DFT results

Crystal  Symmetry  Functional  Result
AcMn3Ga4O12  Im-3  r²SCAN+U  mean Mn spin magnetic moment including the spin polarization it induces 4 μB
Bi2NiScO6  Pc  DFT-r2SCAN  mean Ni spin magnetic moment including the spin polarization it induces 2 μB
TiP3O9  Cc  r²SCAN+U  mean Ti spin magnetic moment including the spin polarization it induces 1 μB
CeNi(BO3)2  R-3  r²SCAN+U  mean Ni spin magnetic moment including the spin polarization it induces 2 μB
Sc2CrHfS6  R3  DFT-r2SCAN  mean Cr spin magnetic moment including the spin polarization it induces 3.97 μB
SrBiRuO6  P-31c  DFT-r2SCAN  mean Ru spin magnetic moment including the spin polarization it induces 2.8 μB
Ca2CrNb2O8  P-1  r²SCAN+U  mean Cr spin magnetic moment including the spin polarization it induces 4 μB
CoFe2F8  I-42m  r²SCAN+U  mean Co spin magnetic moment including the spin polarization it induces 3 μB; mean Fe spin magnetic moment including the spin polarization it induces 5 μB